Calculated properties

Compound & Space group & Case & Functional & V/N [Å³ per atom] \\
\hline
AlTe (aluminum monotelluride) & Fm$\bar{3}$m, no. 225 & - & DFT (LDA) & 24 \\
GaO$_2$SY & P4mm, no. 99 & - & SevenNet-0 (machine-learned potential) & 16 \\
Al$_2$In$_2$NP$_3$ & Amm2, no. 38 & -4.5% biaxial strain in the (001) plane & GFN1-xTB (tight binding) & 21 \\
ordered Zr$_{0.25}$Ti$_{0.75}$Si & Cm, no. 8 & - & hybrid DFT (HSE06) & 15 \\